Computed values

formula & symmetry & method & remark & result \\
\hline
hexagonal BeO(10$\bar{1}$0)/tetragonal Sr$_4$As$_2$O(110) stack & - & r²SCAN+rVV10 with HSE06 band edges & - & valence offset (film less substrate) -4.59 eV; conduction offset (film less substrate) 3.26 eV \\
Hf$_2$TiN$_3$ & I4/mmm & r2SCAN meta-GGA & the crystal is unstable & energy given off on taking up solid Mg 0.73 eV per Mg atom \\
Fm-3m TiN(100) on Pnnm OsP2(010), fit 2 & - & r²SCAN+rVV10 & this method failed a lab check: work of separation & work of separation 1.52 J/m² \\
hexagonal Re(10$\bar{1}$0) on a cubic PbSe(100) substrate & - & r²SCAN+rVV10 & - & shortest distance across 2.47 Å; interface dipole 0.642 eV \\
InGaAs (In content 50%)/InAlAs (In content 68.75%), pseudomorphic on InP(001) & - & HSE06+SOC & - & electron barrier from the first layer into the second 0.248 eV; hole barrier from the first layer into the second 0.103 eV; calculated first layer's gap 0.652 eV; calculated second layer's gap 1.00 eV \\
hexagonal Nb$_2$AlC(0001) on an orthorhombic SiSe$_2$(100) substrate & - & r²SCAN+rVV10 & - & shortest distance across 2.49 Å; interface dipole -0.220 eV \\
tetragonal BaTiO$_3$(110) on an orthorhombic Ca$_3$GeO(121) substrate & - & r²SCAN+rVV10 & - & work of separation 1.15 J/m²; shortest distance across 2.26 Å; interface dipole 1.60 eV \\
SnS/InSe bilayer & - & r²SCAN+rVV10 with HSE06 band edges & this method failed a lab check: barrier for holes & hole barrier from the lower sheet into the upper -1.32 eV \\